Calculated properties

[rev-vdW-DF2] BOC(CH3)(CHC(CH3)(O))_ad → acac_ad + B_ad on ruthenium (0001), acac: acetylacetonate (remark: this method missed its lab check): activation barrier from the adsorbed reactant = 1.25 eV
[rev-vdW-DF2] surface reaction CH2NH2_ads → CH2NH_ads + H_ads on single-crystal Mo(321) (remark: this method missed its lab check): activation barrier from the adsorbed reactant = 0.95 eV
[RPBE//rev-vdW-DF2] IrI3(a) → IrI2(a) + I(a) on the Ir(111) facet: activation barrier from the adsorbed reactant = 0.31 eV